Computed values

IrY2B6 (Pbam) was studied in DFT-r2SCAN, where its L* value equals 71, its a* coordinate in CIELAB color space equals 0.00, its CIELAB yellow-blue coordinate b* equals 2 and its CIE 1976 a,b chroma equals 2.